{"formula": "ZrWN2", "sg": "No. 174", "case": "-2% biaxial strain in the (0001) plane", "xc": "MACE-MPA-0 (machine-learned potential)", "strain energy per atom [meV atom⁻¹]": 11.85, "mean biaxial stress (tension positive) [GPa]": -8.708}
{"formula": "stannite Cu2CdSiTe4", "sg": "I-42m", "case": "-4.5% biaxial strain in the (100) plane", "xc": "DFT-PBEsol", "strain energy per atom [meV atom⁻¹]": 24.45, "mean biaxial stress (tension positive) [GPa]": -3.230}
{"formula": "Ge6SnSe8", "sg": "No. 148", "case": "+3.6% shear strain between [1-100] and [0001]", "xc": "rev-vdW-DF2", "strain energy per atom [meV atom⁻¹]": 0.589, "shear component of the stress tensor [GPa]": 0.201}
{"formula": "rock salt SnSe", "case": "+0.75% biaxial strain in the (111) plane", "xc": "DFT-r2SCAN", "strain energy per atom [meV atom⁻¹]": 0.583, "mean biaxial stress (tension positive) [GPa]": 0.581}
{"formula": "CuAl8", "sg": "No. 139", "case": "+2% biaxial strain in the (001) plane, other dimensions held", "xc": "MACE-MPA-0 (machine-learned potential)", "strain energy per atom [meV atom⁻¹]": 6.751, "mean biaxial stress (tension positive) [GPa]": 3.288}
{"formula": "Ag2SnSe3", "sg": "No. 36", "case": "-1.5% biaxial strain in the (001) plane", "xc": "PET-OMAD-S (machine-learned potential)", "strain energy per atom [meV atom⁻¹]": 2.443, "mean biaxial stress (tension positive) [GPa]": -0.980}
{"formula": "Cs2CaMn2Te4", "sg": "No. 12", "case": "+2.4% biaxial strain in the (010) plane", "xc": "PET-OMat-S (machine-learned potential)", "strain energy per atom [meV atom⁻¹]": 4.656, "mean biaxial stress (tension positive) [GPa]": 0.780}
{"formula": "NbCo4Pt", "sg": "No. 216", "case": "+3% biaxial strain in the (001) plane", "xc": "PET-OMat-S (machine-learned potential)", "strain energy per atom [meV atom⁻¹]": 21.43, "mean biaxial stress (tension positive) [GPa]": 8.746}
{"formula": "Li2MgSiS4", "sg": "No. 82", "case": "+2% biaxial strain in the (001) plane, other dimensions held", "xc": "PET-MAD-S 1.6 (machine-learned potential)", "strain energy per atom [meV atom⁻¹]": 4.256, "mean biaxial stress (tension positive) [GPa]": 1.608}
{"formula": "CrTi2HfN4", "sg": "No. 65", "case": "+1% uniaxial strain along [010], other dimensions held", "xc": "PET-OMat-S (machine-learned potential)", "strain energy per atom [meV atom⁻¹]": 1.459, "tension-positive uniaxial stress [GPa]": 4.659}
{"formula": "C12H10Cl2HgN2O4", "sg": "P-1", "case": "-4.5% biaxial strain in the (001) plane", "xc": "PET-OMat-S+D3(BJ) (machine-learned potential)", "strain energy per atom [meV atom⁻¹]": 3.352, "mean biaxial stress (tension positive) [GPa]": -1.129}
{"formula": "ZrCuAl", "sg": "Imma", "case": "+3% uniaxial strain along [010]", "xc": "EAM (force field)", "strain energy per atom [meV atom⁻¹]": 3.513, "tension-positive uniaxial stress [GPa]": 2.256}
{"formula": "ilmenite CdSnO3", "sg": "R-3", "case": "+2.4% uniaxial strain along [1-100], other dimensions held", "xc": "r2SCAN+D3(BJ)-ATM", "strain energy per atom [meV atom⁻¹]": 6.279, "tension-positive uniaxial stress [GPa]": 6.366}
{"formula": "Mn3Co5", "sg": "No. 25", "case": "+1.5% biaxial strain in the (001) plane", "xc": "MEAM (force field)", "strain energy per atom [meV atom⁻¹]": 4.127, "mean biaxial stress (tension positive) [GPa]": 3.837}
{"formula": "Nb2Os3Sn2", "sg": "No. 160", "case": "-3% uniaxial strain along [0001], other dimensions held", "xc": "DFT-PBEsol", "strain energy per atom [meV atom⁻¹]": 19.13, "tension-positive uniaxial stress [GPa]": -11.79}
{"formula": "Pt2Ge2TeSe", "sg": "No. 4", "case": "+2% uniaxial strain along [010], other dimensions held", "xc": "PET-OMAD-S (machine-learned potential)", "strain energy per atom [meV atom⁻¹]": 5.065, "tension-positive uniaxial stress [GPa]": 4.114}
{"formula": "Mn4CoPtNi4", "sg": "No. 83", "case": "+3% biaxial strain in the (001) plane", "xc": "CHGNet 0.3.0 (machine-learned potential)", "remark": "not the ground state", "strain energy per atom [meV atom⁻¹]": 0.898, "mean biaxial stress (tension positive) [GPa]": 0.302}
{"formula": "Cd5Hg2STe6", "sg": "No. 8", "case": "+2.4% biaxial strain in the (001) plane, other dimensions held", "xc": "DFT-HSE06", "remark": "doubtful: two programs disagree under PBEsol", "strain energy per atom [meV atom⁻¹]": 9.849}
{"formula": "Te2Se", "sg": "No. 186", "case": "+3% uniaxial strain along [0001]", "xc": "r2SCAN+rVV10", "strain energy per atom [meV atom⁻¹]": 1.970, "tension-positive uniaxial stress [GPa]": 0.692}
{"formula": "C2N2", "sg": "Pbca", "case": "-2% biaxial strain in the (001) plane", "xc": "PET-OMat-S+D3(BJ) (machine-learned potential)", "strain energy per atom [meV atom⁻¹]": 0.608, "mean biaxial stress (tension positive) [GPa]": -0.263}
{"formula": "NiAl3", "sg": "No. 47", "case": "-1.6% biaxial strain in the (001) plane", "xc": "DFT-r2SCAN", "remark": "doubtful", "strain energy per atom [meV atom⁻¹]": 1.205}
{"formula": "HgSe", "sg": "P3221", "case": "+0.8% uniaxial strain along [1-100]", "xc": "DFT-PBEsol", "strain energy per atom [meV atom⁻¹]": 0.143, "tension-positive uniaxial stress [GPa]": 0.238}
{"formula": "Co2Pt2Ni", "sg": "No. 44", "case": "-2.25% biaxial strain in the (001) plane, other dimensions held", "xc": "EAM (force field)", "strain energy per atom [meV atom⁻¹]": 18.16, "mean biaxial stress (tension positive) [GPa]": -10.85}
{"formula": "cubic Laves phase NbCo2", "case": "+1.5% uniaxial strain along [001]", "xc": "PET-OMat-S (machine-learned potential)", "strain energy per atom [meV atom⁻¹]": 2.045, "tension-positive uniaxial stress [GPa]": 3.432}
{"formula": "NiO", "sg": "No. 166", "case": "+1.5% uniaxial strain along [1-100]", "xc": "rigid-ion Morse (force field)", "strain energy per atom [meV atom⁻¹]": 1.793, "tension-positive uniaxial stress [GPa]": 4.180}
{"formula": "Mn4Ni5", "sg": "No. 139", "case": "-3% biaxial strain in the (001) plane", "xc": "MEAM (force field)", "remark": "not the ground state", "strain energy per atom [meV atom⁻¹]": 13.57, "mean biaxial stress (tension positive) [GPa]": -6.587}
{"formula": "La2Au4Zn2AlGa", "sg": "No. 21", "case": "+3.6% shear strain between [100] and [010]", "xc": "MACE-MPA-0 (machine-learned potential)", "strain energy per atom [meV atom⁻¹]": 2.238, "shear component of the stress tensor [GPa]": 0.934}
{"formula": "W3Mo3Pt2", "sg": "No. 115", "case": "-2.4% biaxial strain in the (001) plane", "xc": "EAM (force field)", "strain energy per atom [meV atom⁻¹]": 6.181, "mean biaxial stress (tension positive) [GPa]": -2.609}
{"formula": "L12 NbRu3", "sg": "No. 221", "case": "+2.4% uniaxial strain along [110]", "xc": "DFT-PBEsol", "remark": "doubtful", "strain energy per atom [meV atom⁻¹]": 7.661}
{"formula": "ZrPdSi", "sg": "No. 62", "case": "+4.5% biaxial strain in the (001) plane, other dimensions held", "xc": "DFT-HSE06", "strain energy per atom [meV atom⁻¹]": 72.16, "mean biaxial stress (tension positive) [GPa]": 14.03}
{"formula": "Sr3Zn2Sn2", "sg": "Immm", "case": "+3% biaxial strain in the (001) plane, other dimensions held", "xc": "SevenNet-0 (machine-learned potential)", "strain energy per atom [meV atom⁻¹]": 13.34, "mean biaxial stress (tension positive) [GPa]": 2.176}
{"formula": "Ca3WO6", "sg": "No. 14", "case": "+1.5% biaxial strain in the (100) plane, other dimensions held", "xc": "DFT-PBEsol", "strain energy per atom [meV atom⁻¹]": 4.784, "mean biaxial stress (tension positive) [GPa]": 4.272}